Calculated properties

With r²SCAN+U, we obtain for tetragonal Ca2FeMo3O12 (No. 88) a volume of 12.3 Å³/atom.
Calculations on rhombohedral LiSc3S4 (0001) (No. 166) with r²SCAN+rVV10 yield a work function of 2.46 eV.
Calculations on the (001) surface of Ge3Si (I-42d) with r²SCAN (remark: may be polar) yield a surface energy of 1.23 J/m2.
With HSE06, we obtain for cubic LiZrPdIn (No. 216) an energy of formation of -0.69 eV/atom.